1. monoclinic VHf7Sr8N16 (space group C2/m, #12): DFT-PBEsol V/N 13.7 Å³/atom
2. monoclinic VHfO4 (space group P2/c, #13): r2SCANh V/N 10.2 Å³/atom
3. MnZr3Se8 (space group R-3m): r2SCAN+rVV10 V/N 25.2 Å³/atom
4. Ti32ON40 (space group I4/m), no spin: DFT-r2SCAN V/N 10.1 Å³/atom
5. rhombohedral Sn2RbCsO3 (space group R-3m, #166): HSE06+D3 V/N 23.5 Å³/atom
6. tetragonal Hg2AgBSe4 (space group I-4, #82): DFT-r2SCAN V/N 24.1 Å³/atom
7. orthorhombic NiMnAs (space group Pnma, #62): DFT-r2SCAN V/N 13.9 Å³/atom
8. monoclinic Ga4CdSb4S (space group Cm, #8): HSE06+D3 V/N 27.0 Å³/atom
9. Na3GdBr6 (space group P21/c): r2SCAN+rVV10 V/N 28.9 Å³/atom
10. orthorhombic CdHgAsBr (space group Pmma, #51): r2SCAN+rVV10 V/N 30.4 Å³/atom
11. tetragonal SnAlCuSe4 (space group I-4, #82): DFT-r2SCAN V/N 25.1 Å³/atom
12. HeW54 (space group P-4m2), no spin: DFT-r2SCAN V/N 15.7 Å³/atom
13. Bi2AlS4Br (space group Pm): r2SCAN+D4 V/N 28.7 Å³/atom
14. Ni5S8 (space group F-43m): r2SCAN+rVV10 V/N 15.7 Å³/atom
15. Cu2Mg11O13 (space group C2/m): DFT-r2SCAN V/N 9.3 Å³/atom
16. cubic lithium tetracyanoborate (space group P-43m, #215): r2SCAN+rVV10 V/N 16.3 Å³/atom